- Cs2HfCl4Br2 (space group I4/mmm): PBEsol volume 32.3 Å³ per atom
- Al₈Ge (space group No. 139): r2SCAN volume 16.1 Å³ per atom
- ordered TiS₀.₅Se₁.₅ (space group No. 164): rVV10 volume 21.8 Å³ per atom
- PbBi2SnO6 (space group R3): PET-OMat-S (machine-learned potential) volume 16.3 Å³ per atom